DFT results

With PBEsol, we obtain for the point defect Co_Pd in ZnAgPd2 (Fm-3m) (on 1 of 16 sublattice sites) a substitution energy of 1.68 eV.
Calculations on the point defect C_O (site 2 of 2) in Nb4O5 (P4_2/nmc) (on 1 of 20 sublattice sites) with PBEsol yield a substitution energy of 5.53 eV.
Calculations on the point defect Ta_Mo in MoV2TiN4 (P3m1) (on 1 of 4 sublattice sites) with PET-MAD-S 1.6 (machine-learned potential) yield a substitution energy of -1.71 eV.
Calculations on the point defect Pb_Al (next to 11 Al, 2 Cu, 1 Ir and 1 Ru) in Al8Cu2IrRu (C222) (on 1 of 24 sublattice sites) with optPBE-vdW (remark: doubtful: it includes the strain energy of another functional's geometry) yield a substitution energy of 1.36 eV.
Calculations on the point defect Sn_In in AlGa4InP6 (C2) (on 1 of 4 sublattice sites) with LDA (remark: doubtful: it includes the strain energy of another functional's geometry) yield a substitution energy of 1.14 eV.
With MACE-MPA-0 (machine-learned potential), we obtain for the point defect Sc_Y in YB6 (Pm-3m) (on 1 of 4 sublattice sites) a substitution energy of 0.99 eV.
Calculations on the point defect In_Ag (4-fold site) in Al4ZnAg3Sr2 (C222) (on 1 of 9 sublattice sites) with N12 yield a substitution energy of -0.16 eV.
Calculations on the point defect In_Ga (10-fold site) in Ga3RuY (Pm-3m) (on 1 of 18 sublattice sites) with HSE06 yield a substitution energy of 0.66 eV.
Calculations on the point defect Sn_W in WGe2 (I4/mmm) (on 1 of 9 sublattice sites) with r2SCAN+SOC yield a substitution energy of 3.84 eV.
Calculations on Pb substituting for Ga (site 3 of 5) in Ga5P4Sb (Cm) (1 in 15) with LDA (remark: doubtful: it includes the strain energy of another functional's geometry) yield a substitution energy of 2.18 eV.
Calculations on the point defect O_N (next to 1 Ge and 3 Si) in SnGe2Si3N8 (R-3m) (on 1 of 16 sublattice sites) with AM05 (remark: doubtful: it includes the strain energy of another functional's geometry) yield a substitution energy of -1.49 eV.
Calculations on Cr substituting for Pd in PdTe2 (P-3m1) (1 in 9) with MS1 (remark: doubtful: it includes the strain energy of another functional's geometry) yield a substitution energy of 0.51 eV.
Calculations on the point defect Au_Rh in L12 Rh3Ti (on 1 of 24 sublattice sites) with rev-vdW-DF2 (remark: doubtful: it includes the strain energy of another functional's geometry) yield a substitution energy of 0.13 eV.
Calculations on Li substituting for Si (site 2 of 2) in moganite (SiO2) (C2/c) (1 in 18) with HSE06 yield a substitution energy of 11.33 eV.
Calculations on the point defect Rh_Ag in chalcopyrite InAgS2 (on 1 of 8 sublattice sites) with r2SCAN+D3(BJ) yield a substitution energy of 1.43 eV.
With PET-OMat-S+D3(BJ) (machine-learned potential), we obtain for the point defect Fe_Cu in SnHgCu2Te4 (I-42m) (on 1 of 8 sublattice sites) a substitution energy of 0.73 eV.